First-principles data

According to RPBE//rev-vdW-DF2, the reaction Mo(N(CH3)2)4(g) + 4 H2(g) → Mo(s) + 2 N2(g) + 8 CH4(g) (remark: this method missed its lab check, putting depositions too far uphill) has a ΔE_rxn (electronic) of -7.71 eV, a reaction Gibbs energy at 200 °C with all gaseous species at partial pressures of 1 bar of -11.17 eV, a reaction Gibbs energy at 300 °C with all gaseous species at partial pressures of 1 bar of -11.91 eV and a reaction Gibbs energy at 400 °C with all gaseous species at partial pressures of 1 bar of -12.62 eV.
At the optB88-vdW//rev-vdW-DF2 level, the reaction 3/2 Zn(C2H5)2(g) + RuOF4(g) → Ru(s) + 3/2 ZnF2(g) + 1/2 CF2O(g) + 5/2 C2H6(g) + 1/2 CO(g) (remark: this method missed its lab check, putting depositions too far uphill) shows a ΔE_rxn (electronic) of -5.02 eV, a reaction Gibbs energy at 200 °C with all gaseous species at partial pressures of 1 bar of -6.53 eV, a reaction Gibbs energy at 300 °C with all gaseous species at partial pressures of 1 bar of -6.83 eV and a reaction Gibbs energy at 400 °C with all gaseous species at partial pressures of 1 bar of -7.12 eV.
At the rev-vdW-DF2 level, the reaction RhF6(g) + 3 chd(g) → Rh(s) + 3 C6H6(g) + 6 HF(g) (chd: 1,3-cyclohexadiene) (remark: this method missed its lab check, putting depositions too far uphill) shows a ΔE_rxn (electronic) of -7.86 eV, a reaction Gibbs energy at 200 °C with all gaseous species at partial pressures of 1 bar of -11.27 eV, a reaction Gibbs energy at 300 °C with all gaseous species at partial pressures of 1 bar of -11.93 eV and a reaction Gibbs energy at 400 °C with all gaseous species at partial pressures of 1 bar of -12.60 eV.